Computed values

DFT (r2SCAN) gives Ba3 Ga2 O9 W1 [P3̄m1] a bulk elastic modulus of 149 GPa.
DFT (r2SCAN) gives N6 O1 Zr6 [R3m] a bulk elastic modulus of 238 GPa.
r2SCAN+rVV10 predicts that Al1 Cu2 Ga1 S2 Se2 [C2] has a bulk elastic modulus of 82 GPa.
DFT-PBEsol gives Ge1 In3 Pd4 [R3] a bulk elastic modulus of 131 GPa.
DFT (r2SCAN) gives Sr2Ca3Cr2O7 [Immm] a bulk elastic modulus of 113 GPa.
DFT (r2SCAN) gives Al1 Pd4 Sr1 [P4/mmm] a bulk elastic modulus of 106 GPa.
r2SCAN+rVV10 gives Ag1 As1 Ba2 Li2 Te2 [P3m1] a bulk elastic modulus of 37 GPa.
DFT (r2SCAN) gives Pt1 Sb1 Sr1 [P6̄m2] a bulk elastic modulus of 68 GPa.
r2SCAN+rVV10 predicts that B3 Ba3 Br1 O9 Pb2 [C222₁] has a bulk elastic modulus of 58 GPa.
DFT (r2SCAN) predicts that Ni2 O7 Sc2 [Fd3̄m] has a bulk elastic modulus of 233 GPa.
r2SCAN+rVV10 gives Li3Rh4AgCd4Sn4 [P-43m] a bulk elastic modulus of 100 GPa.
DFT (r2SCAN) predicts that Cu5 Ni2 Sb4 Sn4 [P3̄m1] has a bulk elastic modulus of 90 GPa.
DFT-PBEsol predicts that Ca2 N1 Na1 Te1 [P4/mmm] has a bulk elastic modulus of 53 GPa.
DFT (r2SCAN) gives Ba6 In2 O9 [I4/m] a bulk elastic modulus of 57 GPa.
DFT (r2SCAN) predicts that La3 N1 Sb1 [R3̄m] has a bulk elastic modulus of 64 GPa.
DFT (LDA) predicts that B4 Nb1 Ti1 [Pmmm] has a bulk elastic modulus of 299 GPa.
DFT (r2SCAN) predicts that LaAc2GaN3 [P21] has a bulk elastic modulus of 98 GPa.
DFT (r2SCAN) gives Au2 Ba2 Ge1 [Cmcm] a bulk elastic modulus of 38 GPa.
r2SCAN+U gives Mn4 O24 P6 Sr1 [R3̄] a bulk elastic modulus of 77 GPa.
DFT (r2SCAN) predicts that In2 Ru1 Sn1 [P4₂/mnm] has a bulk elastic modulus of 95 GPa.
r2SCAN+rVV10 gives Li2 S12 W5 [P2] a bulk elastic modulus of 34 GPa.
r2SCAN+rVV10 predicts that Ca4Se3S [Pm-3m] has a bulk elastic modulus of 56 GPa.
DFT (r2SCAN) gives B2 Ge2 O8 Sr1 [Pnma] a bulk elastic modulus of 95 GPa.
DFT (r2SCAN) predicts that Hf2 Te1 [P4/nmm] has a bulk elastic modulus of 40 GPa.
DFT-PBEsol predicts that Al8 Mo11 N24 Re1 [Amm2] has a bulk elastic modulus of 282 GPa.
r2SCAN+D4 gives Al4 Sb2 Te3 [Imm2] a bulk elastic modulus of 37 GPa.
r2SCAN+rVV10 predicts that Pt3 Rh6 Se16 [P3m1] has a bulk elastic modulus of 72 GPa.
r2SCAN+rVV10 predicts that As23 Mo1 Se24 Te12 [Pm] has a bulk elastic modulus of 27 GPa.
r2SCAN+rVV10 predicts that Cs2 F4 Sr1 [I4/mmm] has a bulk elastic modulus of 37 GPa.
DFT (r2SCAN) predicts that Ag21 B1 Hg3 O32 Si7 [R3] has a bulk elastic modulus of 96 GPa.
r2SCAN+rVV10 predicts that As4 S2 Se1 [Pnma] has a bulk elastic modulus of 12 GPa.
r2SCAN+U gives barium ruthenium trioxide (BaRuO₃) [Pna2₁] a bulk elastic modulus of 69 GPa.